Simulation summary

We ran r2SCAN with a full core hole on an O atom (neighbours Ga at 1.83 Å (which has 4 O), In at 2.11 Å (6 O), In at 2.18 Å (5 O)) in amorphous InGaZnO4 (defect-free, quenched sample 8, 1 eV broadening, energy scale calibrated to ZnO's measured peak) (remark: such values missed their lab check; a learned potential made the glass) and found that its onset of the O K-edge absorption (where the cross-section reaches 0.25 Mb) is 531.59 eV, its centroid of the O K-edge absorption (over 528 to 548 eV) is 538.55 eV, its peak energy of the O K-edge absorption (1st of 2 peaks) is 533.1 eV and its peak energy of the O K-edge absorption (2nd of 2 peaks) is 537.4 eV.